DFT results

the gas-phase dissociation GaMe2(vinyl) → GaMe(vinyl) + CH3 | B2GP-PLYP-D3(BJ)//ωB97X-D3(BJ) (remark: not checked against measurements) | bond cleavage energy at 0 K: 3.21 eV
α-cristobalite SiO2(101) with 4.9 single silanols per nm², band of the O-H stretch of OH bonded to Si (the higher in wavenumber of 2 such; one mode per cell) at the reacting site before the step O-SiH2I* + H2O → O-SiH2(OH)* + HI (earlier: SiH2I2 binds at O-H and loses I as HI), 1.6 nm² cell | r²SCAN+rVV10 (remark: not checked against measurements) | infrared intensity per cell for polarization perpendicular to the surface: 38 km/mol
gas-phase reaction Al(OSiMe3)3 → Al(OSiMe3)2 + OSiMe3 | ωB97M(2)//PBE0-D3(BJ) (remark: not checked against measurements) | DH_298 (bond dissociation enthalpy): 560.0 kJ/mol
monoclinic (P21/c) Hf0.5Zr0.5O2 with Ba on 6.25% of the cation sites and compensating vacancies on 3.12% of the O sites, stress-free, one quasi-random Hf15Zr15Ba2O62 cell | DFT (r2SCAN) (remark: not checked against measurements) | shortest pseudocubic lattice parameter: 5.120 Å | intermediate-length cell edge in the pseudocubic setting: 5.271 Å | longest edge of the pseudocubic cell: 5.319 Å
M-phase (P21/c) Hf0.5Zr0.5O2 (100) film with 7 layers of metal ions and vacuum on both sides, Hf/Zr/Hf/Zr plane sequence, bare faces | HSE06 on r²SCAN+rVV10 geometries (remark: not checked against measurements) | γ_surf (mean of both faces): 1.9 J/m^2 | E_rel (reference: bulk monoclinic P21/c): 472.5 meV per cation | magnitude of the vacuum-level step across the film: 0.25 eV
the reactant complex of the gas-phase silylation RuCl2(CO)3 + SiH4 → Ru(SiH3)Cl(CO)3 + HCl, singlet | ωB97X-D3(BJ) | distance between the H and Cl atoms that become bonded in the reaction: 2.94 Å | MBO of the H–Cl bond that forms in the reaction: 0.00
surface reaction CF3CO_ads → CCF3_ads + O_ads on single-crystal Ir(111) | harmonic transition-state theory on r²SCAN+rVV10//rev-vdW-DF2 (remark: the same calculation in rev-vdW-DF2 missed its lab check on barriers) | log10(kf/s⁻¹) at 200 °C: -2.3 | log10(kf/s⁻¹) at 300 °C: 0.4 | log10(kf/s⁻¹) at 400 °C: 2.2 | log10 of the site-normalized backward rate constant in s⁻¹ at unit coverages, 300 °C: -4.2
AlSb in F-43m, interstitial C | DD-RSH-CAM | closest carbon–aluminum distance, charge state +1: 1.95 Å | closest carbon–aluminum distance, charge state 0: 1.93 Å | closest carbon–aluminum distance, charge state -1: 1.95 Å | closest carbon–aluminum distance, charge state -2: 1.91 Å